Within r²SCAN+rVV10, Mg2HgCdTe4 [I-4] is found to have a mass density of 5.32 g/cm3, a formation energy ΔE$_{cp}$ relative to the most competing phases of 10 meV/atom and a cohesive energy per atom of 2.64 eV per atom.
Within DFT-r2SCAN, Fe$_5$Al$_6$Si$_2$ [I$\bar{4}$3m] is found to have a volume of 12.7 Å³ per atom.